DFT results

Calculations on Ba2GaO4 (I4/mmm) with HSE06 yield a calculated Eg of 0.0 eV.
With PBEsol, we obtain for FeNi9Sn2 (Immm) a mean atomic volume of 12 Å3/atom.